HISS run on monoclinic Zn3SSe2(010) surface (Cc), 11.8 Å thick film finished: CBM depth below vacuum = 3.37 eV
HSE06 hybrid DFT run on rhombohedral Fe5Al2(10-11) surface (R-3m), 10.2 Å thick film finished: magnetic moment = 1.91 Bohr magnetons per atom
PBEsol+DMFT run on monoclinic Fe3CoP4 (Pm) finished: maximum PM-phase persistent d-shell moment = 0.304 μB, highest instantaneous on-site magnetic moment of the d electrons = 1.630 μB
HSE06 hybrid DFT run on monoclinic Ag2CdSiS2Se2 (C2), substitutional As impurity at the Se site, 1 out of 8 finished: calculated widest DOS gap near the Fermi level EF = 1.107 eV, calculated highest occupied to lowest unoccupied eigenvalue gap = 0.000 eV
GGA-PBEsol run on rhombohedral Ti5V2C3 (R-3m), substitutional O impurity at the C site (site 1 of 2), 1 out of 12 (remark: doubtful: the cells may differ in a second way, such as a distortion that only some of them made, so their differences needn't come from the stated change) finished: ΔE_sub = -4.28 eV
MACE-MPA-0 (machine-learned potential) run on HgPbO3 (R-3) finished: lowest optical-branch frequency at the BZ center (negative for an imaginary mode) = 59.35 cm⁻¹
r2SCAN meta-GGA run on tetragonal Cu3AlS4 (I-42m), neutral Al on the Cu site (site 1 of 2), 40-atom supercell, referenced to the pure elements finished: E_form = -2.65 eV
MS-B86bl run on rhombohedral LiFePb2O6 (R3) (remark: doubtful: the cell isn't fully relaxed) finished: heat of formation = -1.02 eV/atom
MS0 run on NbCr2 (P63/mmc), (10-10) surface, 12.6 Å film finished: N(E) within ~0.2 eV of EF = 0.974 states/eV per atom
r2SCAN meta-GGA run on monoclinic La4Ir4ZnPd3 (P2/m) finished: vt (polycrystal) = 1.810 km s⁻¹, Debye temperature from elastic wave velocities = 226.6 K
GGA-PBEsol run on tetragonal HfFePdAl (I-4m2), neutral Al on the Pd site, 32 atoms/cell finished: N(E) within ~0.4 eV of EF = 0.541 states/eV per atom, spin polarization near EF = -0.58 %, total spin moment per cell = 0.178 μB, maximum site-projected spin moment = 1.268 μB
r2SCAN meta-GGA run on rhombohedral MgNi2Cu3(0001) surface (R-3m), 6.3 Å thick film finished: calculated electronic band gap = 0.00 eV
GGA-PBEsol run on monoclinic SrTlO2Br(010) surface (P21/m), 8.7 Å thick film finished: surface energy σ = 0.39 J/m^2
r2SCAN meta-GGA run on InGa5AlSb7 (P1), middle pair finished: calculated widest DOS gap near the Fermi level EF = 0.490 eV, calculated highest occupied to lowest unoccupied eigenvalue gap = 0.490 eV
HSE06 hybrid DFT run on triclinic TiGa6AlAs8 (P1), two solute atoms far from each other finished: calculated highest occupied to lowest unoccupied eigenvalue gap = 0.357 eV
r2SCAN meta-GGA run on tetragonal MnFe2Co3(101) surface (P4/mmm), 10.7 Å thick film finished: magnetic moment = 2.50 Bohr magnetons per atom
r2SCAN meta-GGA run on hexagonal Ta4GaAlC2 (P-6m2), substitutional B impurity at the C site, 1 out of 8 finished: ΔE_sub = 0.13 eV
r2SCAN meta-GGA run on tetragonal In4NPAs2 (P-42m), neutral As vacancy, 32-atom supercell, referenced to the pure elements finished: E_form = 1.79 eV
HSE06 hybrid DFT run on tetragonal PtAu3(100) surface (I4/mmm), 6.2 Å thick film finished: calculated electronic band gap = 0.00 eV
PET-OMat-S (machine-learned potential) run on CoCuAl2 (Fm-3m), neutral Al-on-Cu antisite, 32-atom cell, from the pure elements finished: E_form = 0.78 eV
MEAM (force field) run on tetragonal FeCo3 (I4/mmm) (remark: without LO-TO splitting) finished: highest phonon wavenumber at q = 0 (without LO–TO splitting) = 286 cm⁻¹
GGA-PBEsol run on hexagonal HNiOCl(11-20) surface (P63mc), 6.6 Å thick film finished: maximum site-projected spin moment = 1.530 μB
PBEsol+DMFT run on Co2Pt (I41/amd) finished: maximum PM-phase persistent d-shell moment = 1.062 μB, highest instantaneous on-site magnetic moment of the d electrons = 1.723 μB, mass enhancement factor = 2.477
TM run on trigonal V4CP2N (P-3m1), substitutional S impurity at the N site, 1 out of 4 finished: N(E) within ~0.4 eV of EF = 0.565 states/eV per atom